When the mean line of the regular Ge atoms inside the Ge in a stack of GeO2 on Ge(001) is calculated with r2SCAN ΔSCF on HSE06 geometries (remark: one small model of the interface), the difference of the Ge 2p binding energy from that of gaseous GeH4 (the solid's counted from the valence band maximum of Ge, and the gas's from the vacuum level) is -7.45 eV.